{"formula": "Ge6S2Se3Te", "sg": "P2/m, No. 10", "xc": "r2SCAN+rVV10", "formation energy [eV/atom]": -0.15}
{"formula": "CaSc2PdPt", "sg": "Cmcm, No. 63", "xc": "r2SCAN+rVV10", "density of states within about 0.2 eV of the Fermi level [states/eV per atom]": 0.680}
{"formula": "K3AgC4N4", "sg": "R3c, No. 161", "xc": "DFT (r2SCAN)", "volume [Å³/atom]": 20.3}
{"formula": "Rh10NiPt", "sg": "I4/mmm", "xc": "DFT (PBEsol)", "bulk modulus [GPa]": 287}
{"formula": "Bi2S2Se", "sg": "R-3m, No. 166", "case": "uniaxial [1-100] strain of +1.6%", "xc": "r2SCAN+D3(BJ)", "lattice constant c [Å]": 28.23, "density [g/cm³]": 6.845, "mean distance to the nearest neighbour [Å]": 2.799, "shortest distance from S to its first shell of neighbours [Å]": 2.731, "longest distance from S to its first shell of neighbours [Å]": 2.749, "mean transverse strain [%]": -0.538}
{"formula": "Ca2FeO3", "sg": "P-3m1", "xc": "N12", "lowest optical phonon at the zone centre (negative if imaginary) [cm⁻¹]": 77.98}
{"formula": "Mn2RuSi", "sg": "F-43m, No. 216", "xc": "DFT (PBEsol)", "remark": "doubtful; without LO-TO splitting", "highest zone-center phonon frequency [cm-1]": 332}
{"formula": "In2AlGaS4", "sg": "C2, No. 5", "xc": "DFT (r2SCAN)", "formation energy [eV/atom]": -0.83}